First-principles data

Compound & Space group & Method & Remark & Mixing energy relative to LiZrCu$_4$ and LiZrAu$_4$ in the F-43m structure [meV per atom] \\
\hline
LiZrCu$_2$Au$_2$ & Imm2 & DFT (LDA) & doubtful: it includes the strain energy of another functional's geometry & -76.94 \\